| crystal | space group | case | method | remark | equilibrium activation energy of diffusion by Ru vacancies, from its most stable site (Ru-rich) [eV] | equilibrium activation energy of diffusion by Al vacancies, from its most stable site (Ru-rich) [eV] | equilibrium activation energy of diffusion by Ru vacancies, from its most stable site (Al-rich) [eV] | equilibrium activation energy of diffusion by Al vacancies, from its most stable site (Al-rich) [eV] |
|---|---|---|---|---|---|---|---|---|
| RuAl | Pm-3m | dissolved Co, rich limits set by the pure elements or spontaneous vacancies, ignoring other compounds | RPBE on r²SCAN geometries | the same calculation in r2SCAN missed its lab check; this route is in doubt | 3.67 | 5.65 | 2.41 | 9.45 |